Simulation summary

4H-SiC(0001̄) covered by adsorbed hydrogen, neutral O atom on C's site, cell area 0.98 nm²
functional: r2SCAN+rVV10
remark: this method missed its lab check; a state is metallic, and so sensitive to the k-mesh; includes a rearrangement of the surface
segregation energy from the fifth atomic layer to the top atomic layer, with that site's H gone to the gas as ½ H2 (negative if favourable): -1.37 eV